DFT results

With GGA-PBE, we obtain for Fe2PtNi5 in No. 47 a volume of 11.8 Å³ per atom.

Calculations on PbFCl-type BaFCl with GGA-PBE yield an electron effective mass of 0.58 electron masses.